## low quartz (silica), pair made of silicon-site arsenic and a vacant oxygen site (As_Si–Vac_O), charge 0, spin 1/2, about C1 symmetry, nucleus: Si with 3 O at 1.62 to 1.63 Å, with the most spin
PBEsol on HSE06 geometries results
local spin population from Voronoi analysis: 0.482 electrons